First-principles data

[rev-vdW-DF2] Sc3SbI6 (Cm, No. 8): net moment = 0.00 μB per atom
[DFT-r2SCAN] BN (F-43m): net moment = 0.00 μB per atom
[DFT-HSE06] KNa5O3 (P3m1, No. 156): net moment = 0.00 μB per atom
[DFT-PBE] CsCrCl3 (Pm-3m): net moment = 0.80 μB per atom